1. monoclinic scandium aluminum indium nitride (Sc3AlInN5) (space group Cm): PET-MAD-S 1.6 (machine-learned potential) transverse acoustic velocity vT in polycrystalline form 5.168 km/s, Debye temperature from elastic wave velocities 765.7 K
2. monoclinic intermetallic VMoCoNi3 (space group C2): PET-OMat-S (machine-learned potential) transverse acoustic velocity vT in polycrystalline form 3.102 km/s, Debye temperature from elastic wave velocities 454.4 K
3. triclinic SnGeSi2O8 (space group P1): rigid-ion Morse (force field) transverse acoustic velocity vT in polycrystalline form 2.737 km/s, Debye temperature from elastic wave velocities 348.0 K
4. Hf3ZrN4 (space group Pm-3m): PBE transverse acoustic velocity vT in polycrystalline form 3.590 km/s, Debye temperature from elastic wave velocities 521.9 K